Crystal	Symmetry	lab value	Functional	Remark	Theoretical band gap [eV]
KTcH2Br8	#2	-	r2SCAN+rVV10	-	0.54
C16H16ClNO2S	#2	-	HSE06 hybrid DFT	-	3.86
MnP4	Cc	MnP4 (monoclinic 8-layer (8L), C2/c): band gap 0.28 eV (single crystal, thermal gap, twice the resistivity activation energy, resistivity vs temperature)	HSE06 hybrid DFT	-	1.72
Na3LiCe3S8	#166	-	HSE06 hybrid DFT	-	1.76
K2BiHgO4	#5	-	HSE06 hybrid DFT	-	1.71
Mg6ZnFeO8	#65	-	HSE06 hybrid DFT	-	2.97
HgAsP	#1	-	HSE06 hybrid DFT	-	0.48
Zr4Co4Si7	#139	-	HSE06 hybrid DFT	-	0.00
MnSn5Se6	#12	-	r2SCAN+rVV10	-	0.28
Ti4C2BiAs	#187	-	r2SCAN meta-GGA	-	0.00
Ba3Pd2As2	#71	-	r2SCAN+rVV10	-	0.00
La2Ni3PtP4	#115	-	HSE06 hybrid DFT	-	0.00
yttrium oxycyanamide	#194	-	GW (G0W0@r2SCAN)	-	5.92
KHg2F8	#2	-	r2SCAN meta-GGA	-	0.00
Y6SnSe5	C2/m	-	r2SCAN+rVV10	-	0.00
Ba2Sr6IrPt	#225	-	r2SCAN meta-GGA	-	0.00
Cs2PaMo3O12	#166	-	HSE06 hybrid DFT	-	0.00
MgHgS2	#26	-	HSE06 hybrid DFT	-	2.19
Ag2SnSe3	#44	Ag2SnSe3 (phase not stated): band gap 0.84 eV (77 K, photoelectric gap, photoconductivity)	HSE06 hybrid DFT	-	0.11
LiGd2RuO6	#14	-	r2SCAN meta-GGA	-	1.30
Na2AgRhF8	#65	-	HSE06 hybrid DFT	-	2.05
WMoSeS3	#187	-	HSE06 hybrid DFT	-	1.13
C2H8Br3CdN	#14	-	HSE06 hybrid DFT	-	4.67
PdTeI	P42/mmc	-	HSE06 hybrid DFT	-	0.00
Er3CuGeS7	#173	-	HSE06 hybrid DFT	4f levels left out	2.76
Ba2AgSb2	#12	-	HSE06 hybrid DFT	-	0.25
SrMgPt2Si2	#164	-	HSE06 hybrid DFT	-	0.00
Sr6Fe5O15	P1	-	HSE06 hybrid DFT	-	1.86
K3CeCl6	R-3	-	r2SCAN+U	-	2.13
TlCoUSe3	#63	-	r2SCAN+rVV10	-	0.58
PrBiCu2O2Se2	#99	-	HSE06 hybrid DFT	4f levels left out	1.14
BiGaTe2	#166	-	HSE06 hybrid DFT	-	0.32